Calculated properties

Q: What does r2SCAN give for Ce3GaS6 in No. 36?
A: The formation enthalpy is -2.0 eV/atom.

Task: estimate the r2SCAN result for ScAgZn11 in No. 12.
Answer: formation enthalpy -0.1 eV/atom